Calculated properties

A neutral H_i center in MnCa2SbO6 (space group C2/m) (40-atom supercell) was studied in r2SCAN (remark: not the ground state), where its largest displacement of a host atom equals 0.220 Å.
Al3B3N3SbP2 (space group P31m) was studied in r2SCAN, where its ρ equals 3.804 g/cm³, its average distance from each atom to its closest neighbor equals 1.801 Å, its cell length a equals 5.599 Å, its c equals 5.452 Å, its avg. distance from P to its 3 NNs equals 1.947 Å and its avg. distance from Sb to its 3 NNs equals 2.265 Å.
Within PBEsol, a neutral N_i center in Ni3Pd3Ge2Si (space group P31m) (relative to the pure elements, supercell of 27 atoms) is found to have a defect formation enthalpy ΔHf of 3.2 eV.
Lu4Te3S2O2 (space group C2) was studied in B1WC (remark: doubtful: it includes the strain energy of another functional's geometry), where its ΔE_mix vs. C2/m Lu4Te3S4 and C2/m Lu4Te3O4 equals 119.6 meV/atom.
The (010) surface plane of SnZnY2 (space group P2_1/m) (8.4 Å thick film) was studied in r2SCAN+rVV10, where its surface energy per unit area equals 1.3 J/m2.
A slab model of the (110) surface of RhMnTe (thickness: approx. 11 Å, indexing: ordered cell, substitution: Fe for outermost Mn) was studied in PBEsol, where its average distance from each atom to its closest neighbor equals 2.548 Å, its vertical distance between the top and bottom atoms equals 8.818 Å and its nearest-neighbour distance from a substitution site to the rest of the slab equals 2.509 Å.
The (100) surface plane of TaTi3 (space group Imm2) (5.6 Å thick film) was studied in r2SCAN, where its work function φ equals 3.4 eV.
F substituting for O (14-fold site) in La3SiN3O2 (space group Fmm2) (1 in 8) was studied in LDA (remark: doubtful), where its total spin magnetic moment of the cell equals 0.002 μ_B and its maximum atom-resolved spin moment equals 0.000 μ_B.
A neutral Cu_i center in CrCuSrS3 (space group P2_1/m) (relative to the pure elements, supercell of 24 atoms) was studied in PET-OMat-S (machine-learned potential), where its defect formation enthalpy ΔHf equals 1.3 eV.
Within SevenNet-l3i5 (machine-learned potential), the (11-20) surface plane of NiPd (space group P3m1) (7.9 Å thick film) is found to have a surface energy per unit area of 1.6 J/m2.
Within WC, Pt substituting for Ir in SrCa2LaIr (space group P2/m) (1 in 6) is found to have a density of states within about 0.4 eV of the Fermi energy of 0.759 states/eV per atom.
The (111) surface plane of PdFr2Br6 (space group Fm-3m) (18.6 Å thick film) was studied in PBEsol, where its surface energy per unit area equals 0.1 J/m2.
The (10-10) surface plane of Ga3CoZr2 (space group P6_3/mmc) (4.5 Å thick film) was studied in r2SCAN (remark: doubtful), where its spin polarization near EF equals 6.26 %.
Within rVV10, a sheet of HfW2O8 (space group P-3m1) (1 layer) is found to have a computed direct gap Eg,dir of 3.850 eV.
Within PBEsol, a Te_Cu center in 3R beta-CuCNS (site fraction 1/8) (remark: doubtful: differences from other cells or methods may come from unequal k-meshes, smearings or other settings) is found to have a maximum atom-resolved spin moment of 0.195 μ_B.
Within r2SCAN+rVV10, a Cu_Pd center in PdSe2O5 (space group C2/c) (site fraction 1/4) is found to have a total spin magnetic moment of the cell of 1 μ_B and a maximum atom-resolved spin moment of 0.665 μ_B.
A Co_Pt center (site 1 of 3) in Ga3Pt4Sr2As (space group C222) (site fraction 1/12) was studied in PBEsol (remark: doubtful: the cells may differ in a second way, such as a distortion that only some of them made, so their differences needn't come from the stated change), where its density of states within about 0.4 eV of the Fermi energy equals 0.442 states/eV per atom.
Within r2SCAN, a P_N center (site 2 of 4) in TiCa4N4 (space group P-1) (site fraction 1/16) is found to have a computed width of the largest electronic gap close to EF of 1.841 eV and a computed E_LUMO − E_HOMO of 1.841 eV.
Within r2SCAN, the (100) surface plane of Cu2CaO3 (space group Pmmn) (6.1 Å thick film) is found to have a computed band gap of 0.0 eV.
Within r2SCAN, AuK2Br4 (space group P4/mmm) is found to have a formation enthalpy of -1.3 eV/atom.
Within SevenNet-0 (machine-learned potential), a neutral F vacancy in Na2ThF6 (space group P-31m) (27-atom cell, from the pure elements) is found to have a defect formation enthalpy ΔHf of 5.3 eV.
Within AM05, a Bi_Ge center (9-fold site) in Pt5Ta4Ge5 (space group P1) (site fraction 1/10) (remark: doubtful: it includes the strain energy of another functional's geometry) is found to have a substitutional energy of 2.0 eV.
A neutral Se vacancy (site 7 of 7) in HfSn4S3Se7 (space group P3m1) (45-atom cell) was studied in HSE06+D3(BJ), where its computed width of the largest electronic gap close to EF equals 0.863 eV and its computed E_LUMO − E_HOMO equals 0.863 eV.
Within PBEsol, Sr2Ca2SbBiO (space group I4mm) is found to have a Debye temperature from elastic constants of 271.5 K.
The (110) surface of NbCr (space group Pm-3m) (6.5 Å film) was studied in r2SCAN, where its surface energy per unit area equals 2.3 J/m2.
Within PBEsol, a neutral Ba vacancy in Ba6ZrS8 (space group Fm-3m) (30-atom cell) (remark: doubtful: the moment doesn't fit the electron count, so bands are partly filled on this k-mesh) is found to have a total spin magnetic moment of the cell of 1.763 μ_B and a maximum atom-resolved spin moment of 0.230 μ_B.
The (11-20) surface plane of IrRu3 (space group P-6m2) (4.0 Å thick film) was studied in r2SCAN, where its average distance from each atom to its closest neighbor equals 2.457 Å, its film thickness measured between the outermost atomic centers equals 2.483 Å and its minimum nearest-neighbour distance equals 2.440 Å.
Within HSE06, Br substituting for O in YVO4 (space group I41/amd) (1 in 24) is found to have a computed E_LUMO − E_HOMO of 2.470 eV, a total spin magnetic moment of the cell of 1 μ_B and a maximum atom-resolved spin moment of 0.909 μ_B.
Within SevenNet-l3i5 (machine-learned potential), Rh2NiPt2Co2 (space group Pm) is found to have a formation enthalpy of 0.0 eV/atom.
W2Nb5Ta (space group I4/mmm) was studied in PBEsol (remark: without LO-TO splitting), where its top zone-centre optical mode equals 239 cm-1.
Within LDA, the (101) surface plane of Ga4Ti2Sc (space group I4/mmm) (8.3 Å thick film) is found to have a work function φ of 4.6 eV.
Within v2-sregTM, the (100) surface of Zr4CoNi (space group I422) (6.3 Å film) is found to have a computed band gap of 0.0 eV.